Calculated properties

1. bare Pt(111), one impact of a neutral 6.8 eV Xe atom, incident at 30° from the normal, on a line that passes 1.34 Å from Pt at the top and 1.09 Å from Pt at the top, slab at 0 K: r2SCAN molecular dynamics (remark: one trajectory, not a mean) greatest depth of the Xe (below the host's highest atom, negative above it) -1.90 Å, closest approach of the projectile to any Pt atom 2.13 Å, greatest recoil energy of any of the slab's Pt atoms 1.94 eV